Formula; Space group; System; Method; Remark; Result
Al3PtLa2; R-3m; neutral Pt vacancy, 24-atom cell; r2SCAN+SOC; -; average DOS within approximately ±0.4 eV of the Fermi level 0.537 states/eV per atom
Ta4AlS8; F-43m; -; vdW-DF3-opt1; -; average DOS within approximately ±0.4 eV of the Fermi level 0.436 states/eV per atom
TaW3S8; Imm2; Cl substituting for S (site 4 of 4), 1 in 16; rVV10; -; average DOS within approximately ±0.4 eV of the Fermi level 0.180 states/eV per atom
TiNi9Sb2; P4/mmm; neutral Sb-on-Ti antisite, 48-atom cell; r²SCAN; -; average DOS within approximately ±0.4 eV of the Fermi level 0.659 states/eV per atom
Pt2LaMg2; I4/mmm; -; r²SCAN; -; average DOS within approximately ±0.4 eV of the Fermi level 0.444 states/eV per atom
Co2HfB2; I4/mmm; substitutional C on the B site, 1 in 10; HSE06; -; average DOS within approximately ±0.4 eV of the Fermi level 0.231 states/eV per atom
plutonium dioxide (PuO2); Fm-3m; -; LDA+U; doubtful; "average DOS within approximately ±0.4 eV of the Fermi level 0.766 states/eV per atom; spin polarization ratio near the Fermi energy 100 %"
Ga3CuIr4La2; P-4m2; -; N12; -; average DOS within approximately ±0.4 eV of the Fermi level 0.467 states/eV per atom
Mo4WNb2; Fmm2; -; r²SCAN; -; average DOS within approximately ±0.4 eV of the Fermi level 0.546 states/eV per atom
Zn4ZrY; F-43m; neutral Zr vacancy, 24-atom cell; r²SCAN; -; average DOS within approximately ±0.4 eV of the Fermi level 0.757 states/eV per atom
Ni5GeSi; P4/mmm; substitutional Bi on the Ge site, 1 in 4; PBEsol; -; average DOS within approximately ±0.4 eV of the Fermi level 0.406 states/eV per atom
ZnPtHfMg; F-43m; substitutional Al on the Pt site, 12.5% Al; r2SCAN+SOC; -; average DOS within approximately ±0.4 eV of the Fermi level 0.329 states/eV per atom
In2Pd3PtY2; P3m1; substitutional Ge on the In site (next to 6 Pd), 1 in 8; r²SCAN; -; average DOS within approximately ±0.4 eV of the Fermi level 0.518 states/eV per atom
Au2PdMg8; Immm; -; PBEsol; -; average DOS within approximately ±0.4 eV of the Fermi level 0.337 states/eV per atom
Ti3AlC; Pm-3m; Ta substituting for Ti, 1 in 24; PBEsol; -; average DOS within approximately ±0.4 eV of the Fermi level 0.677 states/eV per atom
FeY4Ge8; Pmm2; neutral native Ge interstitial, 26-atom cell; r²SCAN; -; "average DOS within approximately ±0.4 eV of the Fermi level 0.393 states/eV per atom; spin polarization ratio near the Fermi energy -18.76 %; total magnetization of the cell 3.729 μ_B; largest atomic spin magnetic moment 1.818 μ_B"